DFT results

r²SCAN gives Hg5Pd3Na (Amm2, orthorhombic) a mass density of 11.15 g cm⁻³, an energy above the lowest-energy combination of other phases of 32 meV per atom, a cohesion energy of 1.96 eV/atom and a D(EF) of 0.31 per eV per atom.